Computed values

formula; space group; method; result
W₂Mn₂Fe₂GaAl; P4̄m2; r2SCAN meta-GGA; "tungsten 5d occupation number per atom 5.1; EF-referenced center of mass of the occupied W 5d partial DOS -2.83 eV; manganese 3d occupation number per atom 5.9; EF-referenced center of mass of the occupied Mn 3d partial DOS -2.11 eV; iron 3d occupation number per atom 6.8; EF-referenced center of mass of the occupied Fe 3d partial DOS -2.59 eV"
RuRh₂Au; P4/mmm; r2SCAN meta-GGA; "⟨q_Bader⟩(Ru) 0.23 e; ⟨q_Bader⟩(Rh) -0.02 e; ⟨q_Bader⟩(Au) -0.18 e"
BaIrSi; Cmce; r2SCAN meta-GGA; "reflectance at a wavelength of 450 nm 38 %; reflectance at a wavelength of 550 nm 36 %; reflectance at a wavelength of 633 nm 40 %; reflectance at a wavelength of 650 nm 40 %"
NH₄Fe(SO₄)₂; R3; r²SCAN+U+rVV10; me* (∥ ab) 14 m_e